## AlAs
PET-MAD-S 1.6 (machine-learned potential) results
incompressibility: 68 GPa
measured: bulk modulus 77 GPa (zincblende)

## TiTaN2 (space group #187)
PET-MAD-S 1.6 (machine-learned potential) results
incompressibility: 271 GPa